[HSE06 ΔSCF on r²SCAN+rVV10 geometries] bare monoclinic ZrO2(-111), surface Zr atom (bonded to 5 O, and to F of the adsorbate; 0.7 Å below the adsorbate-free surface's top heavy atom) beside the adsorbed product of the step WF5* → WF4* + F* (earlier: WF6 dissociates at its bond to F), coverage 0.75 per nm² (remark: its lab check passed, but had no case like this; its calibration, in a metal, may not carry over; the product may have lower forms; less sure for a transition metal in a compound): EB(Zr 3d5/2) (adsorbate-free surface E_vac = 0, calibrated to one experimental line) = 186.77 eV